{"compound": "rhombohedral Mg2VB6", "space_group": "R-3m", "method": "PBE", "site magnetic moment (max.) [μ_B]": 1.14, "J_s [T]": 0.00, "absolute value of the spin polarization at E_F [%]": 0.0, "energy advantage of parallel spin alignment over the best alternative arrangement [meV per magnetic atom]": -10}
{"compound": "tetragonal YTaOs", "space_group": "P4/nmm", "method": "PBE", "computed electronic band gap [eV]": 0.00}
{"compound": "RbEu(CO3)2", "space_group": "R-3", "method": "r2SCAN", "computed electronic band gap [eV]": 0.29}
{"compound": "trigonal BeAlAsTe", "space_group": "P3m1", "method": "HSE06", "computed electronic band gap [eV]": 2.47}